DFT results

At the r2SCAN+rVV10 level, a Si atom (in a molecule with no bond to the surface; bonded to 4 O) of intact adsorbed Si(OEt)4 on NH2/NH-terminated β-Si3N4(0001) with 6.0 NH2 nm⁻² and 6.0 NH nm⁻² (coverage 0.67 × 10¹⁴ cm⁻²) shows a Si-O bond length (min) of 1.62 angstrom, a maximum Si–O bond length of 1.63 angstrom and a height above the topmost non-hydrogen atom of the adsorbate-free surface of 3.5 angstrom.
At the r2SCAN+rVV10 level, a surface Si atom (bonded to 4 O, and to N of the adsorbate; 1.4 Å below the adsorbate-free surface's top heavy atom) beside intact adsorbed ZrCp(NMe2)3 on dried amorphous SiO2 substrate with exposed, strained silicon sites and 1.4 × 10¹⁴ free OH groups per cm² (coverage 0.69 × 10¹⁴ cm⁻²) (remark: one small patch, and a learned potential made the glass; the surface is metastable, as it has a lower form; partly dissociated, with a bond stretched by over 18%; at best metastable, as a reacted form is lower) shows a Si-O bond length (min) of 1.68 angstrom, a maximum Si–O bond length of 1.93 angstrom and a silicon–nitrogen bond distance to the adsorbate of 1.85 angstrom.